First-principles data

TiMn2Pt3 (No. 65) by r2SCAN meta-GGA -> cell volume per atom 14.9 A^3/atom
Ba3Au2Sn2 (No. 12) by r2SCAN meta-GGA -> cell volume per atom 34.9 A^3/atom